Calculated properties

[strained cells' levels (r²SCAN, without spin-orbit coupling)] Na2ZnSiTe4 [No. 121]: hole deformation potential Ξh = 1.1 eV
[r²SCAN] Sc3BO6 [Pnma], (021) surface: ionization potential = 7.08 eV
[r²SCAN] Hg-1212 (Hg1212): formation enthalpy = -1.90 eV/atom
[GGA-PBEsol] Sr3Zn4Al2 intermetallic [No. 12]: average volume per atom = 24.0 Å³ per atom
[r²SCAN] PrNi2B2C [No. 139]: crystallographic density Dx = 7.08 g cm⁻³, decomposition energy ΔEd (compound minus competing phases) = -19 meV/atom, electronic density of states at the Fermi level N(EF) = 0.35 per eV per atom
[Boltzmann equation in r²SCAN] holmium chromium oxide (Ho3CrO6) [No. 148]: fractional contribution of intermode tunnelling to κph at T = 300 K from the phonon Boltzmann equation in r2SCAN = 2.29 %, mean relative spectral width of the phonon modes at 300 K from Boltzmann transport theory at the r²SCAN level = 1.22 %
[r²SCAN] barium gallium arsenide (Ba3Ga3As) [No. 44]: average volume per atom = 31.6 Å³ per atom
[r²SCAN+rVV10] silver aluminum disulfide (AgAlS2) [No. 156]: modulus of rigidity (G) = 33 GPa, E-modulus = 89 GPa
[r²SCAN] CaNiIn2 intermetallic [No. 63]: crystallographic density Dx = 6.40 g cm⁻³, decomposition energy ΔEd (compound minus competing phases) = 2 meV/atom, E_coh = 3.33 eV/atom, electronic density of states at the Fermi level N(EF) = 0.46 per eV per atom
[phonons alone in r²SCAN, at 300 K] CaScRh2 intermetallic [No. 123]: electron MFP at 300 K (r²SCAN, incl. SOC correction if any) = 37.6 nm, phonon contribution to the electrical resistivity at 300 K at the r2SCAN level, with any spin-orbit coupling (SOC) correction included = 3.47 uOhm cm
[r²SCAN] lithium tin phosphide (LiSnP) [No. 186]: magnetic moment = 0.00 μB/atom
[GGA-PBEsol] orthorhombic bismuth orthoniobate, temperature: 300: largest eigenvalue of the κl tensor at 300 K (Peierls–Boltzmann equation, DFT-PBEsol) = 2.90 W/mK, κl,avg (300 K, isotopically pure, BTE, PBEsol) = 2.38 W/mK, four-phonon scattering fraction for heat-carrying phonons at 300 K (BTE, PBEsol) = 12.6 %, mean free path at which the normalised cumulative κph reaches 0.5 at 300 K in PBEsol BTE calculations = 5.7 nm, PBEsol lattice thermal conductivity κa at T = 300 K from the Peierls–Boltzmann equation = 2.90 W/mK, κph,b (300 K, PBEsol BTE) = 2.21 W/mK